Computed values

At the DFT (PBEsol) level, In2GeSiO7 (space group Cm, no. 8) (+2.25% [001]/[010] shear strain) (remark: doubtful) shows a hole mass (harmonic mean over directions) of 2.397 m_e.